First-principles data

formula; space group; system; method; remark; result
Ag5CuSn2; P2_1/m; +1.2% strain applied along the [001] axis; PET-OMat-S (machine-learned potential); -; "total energy per atom referenced to zero strain 0.097 meV atom⁻¹; uniaxial stress σ (positive in tension) 0.293 GPa"
Sb2WO6; Aea2; under biaxial strain of -3% in the (001) plane, other dimensions fixed; MACE-MPA-0+D3(BJ) (machine-learned potential); doubtful: it relaxed to a cell whose proportions differ from the given one's by over 8%; "total energy per atom referenced to zero strain 17.09 meV atom⁻¹; average in-plane normal stress (+ tensile, − compressive) -6.976 GPa"
wurtzite InN; P63mc; +0.75% uniaxial strain along [1-100]; LDA; -; "total energy per atom referenced to zero strain 0.476 meV atom⁻¹; uniaxial stress σ (positive in tension) 1.176 GPa"
GaBP2; P3m1; under biaxial strain of +1% in the (0001) plane, other dimensions fixed; PBEsol; -; "total energy per atom referenced to zero strain 2.542 meV atom⁻¹; average in-plane normal stress (+ tensile, − compressive) 2.562 GPa"
RbCaBr2I; Pmma; -1.2% strain applied along the [001] axis; PET-OMat-S+D3(BJ) (machine-learned potential); -; "total energy per atom referenced to zero strain 0.409 meV atom⁻¹; uniaxial stress σ (positive in tension) -0.287 GPa"
ordered Hf0.25Ti0.75N; C2/m; +1.2% equibiaxial strain in (100); SevenNet-0 (machine-learned potential); -; "total energy per atom referenced to zero strain 3.105 meV atom⁻¹; average in-plane normal stress (+ tensile, − compressive) 4.109 GPa"
CaC2-type SrC2; -; +2% strain applied along the [001] axis; PBEsol; -; "total energy per atom referenced to zero strain 3.761 meV atom⁻¹; uniaxial stress σ (positive in tension) 3.314 GPa"
CaF2-type CoSi2; -; +0.8% equibiaxial strain in (001); GFN1-xTB (tight binding); -; "total energy per atom referenced to zero strain 0.884 meV atom⁻¹; average in-plane normal stress (+ tensile, − compressive) 1.255 GPa"